Formula	System	Method	Remark	Result
amorphous indium-zinc oxide (2:1 In:Zn)	In atom (bonded to 5 O; 2.97 Å from the defect) at an O vacancy holding one H (charge +1; as H on metal; the missing O was bonded to 2 In and 2 Zn; nearest metals Zn at 1.8 Å, Zn at 2.0 Å, In at 2.1 Å, In at 3.0 Å and In at 3.7 Å)	r²SCAN	such values missed their lab check, which had only other elements; a learned potential made the glass; includes a lasting rearrangement of the glass	¹¹⁵In nuclear quadrupole coupling constant (C_Q) 191 MHz; EFG tensor asymmetry 0.43
amorphous indium-gallium oxide (2:1 In:Ga)	In atom (bonded to 5 O at 2.06 to 2.22 Å), defect-free, quenched sample 6	HSE06 on r²SCAN geometries	such values missed their lab check, which had only other elements; a learned potential made the glass; the sign means little, as η is near 1	¹¹⁵In nuclear quadrupole coupling constant (C_Q) -190 MHz
amorphous indium-zinc oxide (5:1 In:Zn)	In atom (bonded to 6 O; 4.00 Å from the defect) at interstitial H (charge -1; as H on metal; nearest metals In at 1.8 Å, In at 2.2 Å, In at 2.8 Å, In at 3.0 Å and In at 3.3 Å)	r²SCAN	such values missed their lab check, which had only other elements; a learned potential made the glass; the structure isn't a minimum in HSE06; usually not the lowest form at this charge	¹¹⁵In nuclear quadrupole coupling constant (C_Q) -264 MHz; EFG tensor asymmetry 0.67
amorphous In<sub>2</sub>O<sub>3</sub> (a-In<sub>2</sub>O<sub>3</sub>)	In atom (bonded to 6 O at 2.06 to 2.44 Å) (the lower in coupling of 2 such), defect-free, quenched sample 6	HSE06 on r²SCAN geometries	such values missed their lab check, which had only other elements; a learned potential made the glass	¹¹⁵In nuclear quadrupole coupling constant (C_Q) -229 MHz